First-principles data

With PET-OMat-S (machine-learned potential), we obtain for vanadium on the Cu site (next to 4 Al and 4 Cu) in beta1-Cu3Al (space group Fm-3m, No. 225) (1 of 24 replaced) a substitution energy E_sub of 0.9 eV.